Compound  Space group  Functional  Hyperbolic bandwidth [eV]  Average interband dielectric loss factor ε″ over the 800–2500 nm band
MnAuAl2  P4/mmm  DFT (r2SCAN)  0.00  19
BaZr5N7  Cmcm  DFT (r2SCAN)  0.64  8.0
SrAu2Ga3  No. 12  DFT (r2SCAN)  0.00  47
RhAuZn2  No. 123  DFT (r2SCAN)  0.00  36
YCu5In7  No. 44  DFT (r2SCAN)  0.00  43
Pd6AuSb  No. 187  DFT (r2SCAN)  0.00  62
Pd3AgAu3  P63/m  DFT (r2SCAN)  0.00  38
YSc2MgRh4  No. 166  DFT (r2SCAN)  0.00  41
La6MgZn5  No. 71  DFT (r2SCAN)  0.00  32
Ca2Pd4Sn3As  No. 115  DFT (r2SCAN)  0.00  39
Ca2La2Zn3  No. 166  DFT (r2SCAN)  0.00  33
Y2Pt4CuGe3  P-4m2  DFT (r2SCAN)  0.00  32
La2Cu3ZnGa4  P-4m2  DFT (r2SCAN)  0.00  30
Sc4Zn3In  No. 166  DFT (r2SCAN)  0.00  15
Ca2NiRh4B4  Fmmm  DFT (r2SCAN)  0.00  27
Hf2Cu2Be15  No. 166  DFT (r2SCAN)  0.00  37